DFT results

Crystal & Symmetry & Functional & Lightness (L*) & a* (CIELAB colour) & CIELAB b* (+ yellow, − blue) & C* (CIELAB color) \\
\hline
ScMgIn & P6$_{3}$/mmc & DFT-r2SCAN & 78 & 2 & -4 & 5 \\
Hf$_{3}$Rh$_{2}$CuAl$_{3}$ & P$\bar{6}$2m & DFT-r2SCAN & 79 & 1 & 1 & 1 \\